Computed values

formula & system & theory & remark & core-level O 1s binding energy (from the vacuum level of the adsorbate-free surface, calibrated to one measured line) [eV] & core-level O 1s binding-energy shift (relative to the substrate's own line) [eV] \\
\hline
hydroxylated monoclinic HfO2(-111), with 2.3 terminal OH and 2.3 bridging OH per nm² & surface O atom (bonded to 2 H and Hf; 0.2 Å above the adsorbate-free surface's top heavy atom) beside intact adsorbed Co(CO)3(NO), coverage 0.76 per nm² & PBEsol ΔSCF on r²SCAN+rVV10 geometries & its lab check passed, but had no case like this; a bond of the surface opens & 539.59 & 4.24 \\